DFT results

In₂GaAlO₄ (space group P3̄1m, #162) by MACE-MPA-0 (machine-learned potential) → GH 64.44 GPa, VRH-averaged elastic modulus E 165.7 GPa, highest zone-center phonon frequency of the computed cell 582.8 cm⁻¹, relative energy vs. P3̄m1 ordering -2.213 meV per atom
CoRu₃Si₈ (space group Pm3̄m, #221) by PBEsol → density of states within about 0.4 eV of the Fermi energy 0.533 states/eV per atom